Computed values

Crystal & System & Theory & Remark & Adsorption energy (negative if bound) [eV] \\
\hline
MeCHO adsorbed on amorphous SiO2 with 2.1 OSiMe3 and 2.1 OH per nm² & coverage 0.69 per nm², intact & HSE06-D3//r2SCAN+rVV10 & not checked against measurements; distant slab atoms move, so it may depend on the cell's size; one small patch, and a learned potential made the glass; the surface is metastable, as it has a lower form; at best metastable, as a reacted form is lower in r2SCAN+rVV10 & -0.60 \\